Computed values

According to GGA-PBE, trigonal AlInSbAs (112̄0) [P3m1, no. 156] (15.3 Å thick film) has a calculated smallest direct gap of 0.565 eV. At the HSE06 level, an isolated sheet of Janus SnSSe [P3m1, no. 156] (3 monolayers) shows a calculated smallest direct gap of 1.728 eV. At the LDA level, monoclinic Na₃CsO₂ (100) [C2/m, no. 12] (13.4 Å thick film) shows a calculated smallest direct gap of 1.362 eV. According to GGA-PBE, tetragonal Fe₂BaPAs (100) [I4mm, no. 107] (3.8 Å thick film) (remark: doubtful: the gap is so narrow that the bands may be crossed or inverted) has a calculated smallest direct gap of 0.079 eV.